Within r²SCAN, Mg4ZrPd15 (P4/mmm) is found to have a magnetic moment per atom of 0.0 μ_B/atom.

KSmMo2O8 (I-4) was studied in PBE0 (remark: 4f levels left out), where its bandgap calculated with the PBE0 hybrid functional equals 5.49 eV.

orthorhombic YCrO$_3$ was studied in r²SCAN, where its average volume per atom equals 11 Å^3/atom.

Within Boltzmann equation in r²SCAN+rVV10, with Pt's mass set to 58.7, NdPtI (P-3m1) (temperature: 300, mass of: Pt, mass: 58.7) is found to have an average lattice thermal conductivity at 300 K (BTE, r2SCAN) with the atomic mass of one element changed of 1.93 W m⁻¹ K⁻¹, a r2SCAN Boltzmann-transport lattice thermal conductivity κ$_l$ along the best-conducting direction at 300 K after mass substitution on one element of 2.59 W m⁻¹ K⁻¹, a minimum over directions of the lattice thermal conductivity κ$_l$ at 300 K from r2SCAN Boltzmann transport with mass substitution on one element of 0.61 W m⁻¹ K⁻¹, a κ$_{lat}$ anisotropy ratio (max/min) at 300 K from the r2SCAN phonon BTE with mass substitution on a single element of 4.23, a κ$_{lat}$ (avg., isotopically pure, 300 K, r2SCAN-BTE, mass of one element modified) of 1.94 W m⁻¹ K⁻¹ and a r²SCAN BTE mode-averaged phonon linewidth normalized by frequency at 300 K with mass substitution on one element of 2.60 %.

Tl2AlF5 (P4/mmm) was studied in a fit to the RPA's screening (on r²SCAN's bands), where its screening parameter μ equals 1.25 Å⁻¹.

Within r²SCAN, the (210) surface plane of HfZrSb (Pnma) is found to have an electron work function of 4.0 eV.

The (100) surface plane of NaB$_6$ (Pm$\bar{3}$m) was studied in PBEsol, where its electron work function equals 2.8 eV.

Within r²SCAN, Cu$_2$HgSiTe$_3$S (Cm) is found to have a maximum directional lattice thermal conductivity at 300 K from the Boltzmann transport equation with r2SCAN of 1.20 W m⁻¹ K⁻¹.

Na$_5$P$_3$O$_{10}$·6H$_2$O (P$\bar{1}$) was studied in HSE06, where its computed bandgap energy equals 6.5 eV.

Within r²SCAN, the (113) surface plane of Sr$_2$Au$_3$Bi (Fmmm) is found to have a surface energy per unit area of 0.6 J/m².

Within strained cells' levels (r²SCAN, without spin-orbit coupling), Mg$_5$CdO$_6$ (C2/m) is found to have an electron deformation potential of 6.1 eV.

AlGeO$_3$ (P$\bar{3}$1m) was studied in r²SCAN, where its κ$_L$ along a at 300 K (BTE, r2SCAN) equals 50.53 W m⁻¹ K⁻¹, its component of the lattice thermal conductivity tensor along b at 300 K (DFT-r2SCAN, BTE) equals 50.53 W m⁻¹ K⁻¹, its κ$_L$ along c at 300 K (r2SCAN-BTE) equals 33.06 W m⁻¹ K⁻¹, its κ-weighted median phonon MFP (r2SCAN, BTE, 300 K) equals 207.7 nm, its Tr(κ$_L$)/3 of the isotopically pure material at 300 K (BTE, r2SCAN functional) equals 46.38 W m⁻¹ K⁻¹ and its four-phonon scattering fraction for heat-carrying modes at 300 K from the Boltzmann transport equation with r2SCAN equals 2.0 %.

Cu2MgGeTe4 (I-42m) (gap: own, wavelength: 193, period: 100, width: 30, height: 150) was studied in r²SCAN+rVV10, with independent particles, where its film n at 193 nm equals 1.69 and its imaginary refractive index k of the film at 193 nm equals 2.23.

Within r²SCAN, Cd$_3$BeS$_4$ (I$\bar{4}$2m) (remark: without LO-TO splitting) is found to have a maximum zone-center phonon frequency (no LO-TO splitting) of 484 cm⁻¹.

Within r²SCAN0, SrTaF$_7$ (P2$_1$/m) is found to have a computed lowest direct bandgap of 9.32 eV, a theoretical density of 5.72 g/cm³ and an energy above the convex hull of competing phases of -115 meV/atom.

perovskite HoVO$_3$ was studied in r²SCAN+U, where its frequency of the lowest-lying optical mode equals 77 cm⁻¹.

Rb$_3$Y(BO$_3$)$_2$ (P$\bar{3}$m1) was studied in HSE06, where its computed lowest direct bandgap equals 4.52 eV and its computed band-gap energy (incl. SOC) equals 4.52 eV.

The (111) surface plane of cubic NpPd$_3$ was studied in r²SCAN, where its surface energy per unit area equals 1.4 J/m².

Mg$_2$CdZn$_2$Se$_5$ (Imm2) was studied in HSE06, where its computed bandgap energy equals 2.4 eV.

Mg$_4$CdS$_5$ (I$\bar{4}$m2) was studied in Boltzmann equation in r²SCAN, where its r2SCAN BTE coherent share of κ$_{lat}$ at 300 K equals 1.13 %, its κ$_L$,max/κ$_L$,min (r2SCAN, 300 K) equals 2.53, its lattice thermal conductivity along the least conductive direction at 300 K (r2SCAN) equals 5.95 W m⁻¹ K⁻¹, its r2SCAN average phonon linewidth-to-frequency ratio at 300 K equals 0.9 % and its directionally averaged lattice thermal conductivity κ$_L$ at 300 K from the r2SCAN phonon BTE equals 12.03 W m⁻¹ K⁻¹.

KRu$_4$O$_8$ (I4/m) was studied in r²SCAN, where its theoretical density equals 6.17 g/cm³, its energy above the convex hull of competing phases equals -5 meV/atom, its cohesive energy per atom equals 5.01 eV/atom and its DOS at the Fermi level equals 0.30 per eV per atom.

CuH$_6$O$_6$Sr$_2$ (P2$_1$/c) was studied in r²SCAN+U, where its min ω$_{opt}$(Γ) equals 93 cm⁻¹.

Within r²SCAN, the (105) surface plane of CaZnBi$_2$ (I4/mmm) is found to have an electron work function of 3.7 eV.

Within Boltzmann equation in r²SCAN, ZrSnO$_4$ (Cmmm) is found to have a ratio of maximum to minimum directional lattice thermal conductivity at 300 K from the Boltzmann transport equation with the r2SCAN functional of 1.62, a smallest principal value of the lattice thermal conductivity tensor at 300 K from the Boltzmann transport equation with r²SCAN of 24.21 W m⁻¹ K⁻¹, a r2SCAN average phonon linewidth-to-frequency ratio at 300 K of 1.3 % and a directionally averaged lattice thermal conductivity κ$_L$ at 300 K from the r2SCAN phonon BTE of 29.75 W m⁻¹ K⁻¹.

Within r²SCAN, Hf$_5$ZnSb$_3$ (P6$_3$/mcm) is found to have an ω$_{max}$(Γ) without LO-TO splitting of 214 cm⁻¹.

In$_4$Bi$_3$As (P$\bar{4}$3m) was studied in r²SCAN+rVV10, where its average volume per atom equals 35 Å^3/atom.

W$_3$Al (Pm$\bar{3}$n) was studied in r²SCAN, where its average volume per atom equals 15 Å^3/atom.

Zr$_3$TiSn$_4$O$_{12}$ (Pm) was studied in HSE06, where its magnetic moment per atom equals 0.0 μ_B/atom.

Within r²SCAN+rVV10, Sc$_4$SbS$_2$ (Cmcm) is found to have a magnetic moment per atom of 0.0 μ_B/atom.

Within Eliashberg theory (on r²SCAN's linear response, with PBEsol's spin-orbit correction), TiWCu (P4/nmm) is found to have an electronic heat capacity coefficient calculated with r2SCAN, after any correction for spin-orbit interaction of 4.83 mJ/(mol K²), a r2SCAN superconducting critical temperature from the anisotropic Eliashberg equations with any spin–orbit coupling (SOC) correction applied of 0.0 K, a r2SCAN electron-phonon coupling constant λ including any spin-orbit correction of 0.26, an isotropic Eliashberg T$_c$ (r2SCAN, SOC-corrected where applicable) of 0.0 K, a λ⟨ω²⟩ of 145 meV² and a r2SCAN logarithmically averaged phonon energy ħω_log, with the spin-orbit coupling correction if any of 19.7 meV.

Within Boltzmann equation in the hybrid HSE06, Ni$_2$Mn$_3$O$_8$ (C2/m) (temperature: 300) is found to have a HSE06-BTE average phonon linewidth normalized by frequency at 300 K of 0.90 % and a relative coherence contribution to the lattice thermal conductivity at 300 K (BTE, HSE06) of 1.00 %.

GaSiO3 (P-31m) was studied in HSE06, where its average volume per atom equals 11 Å^3/atom.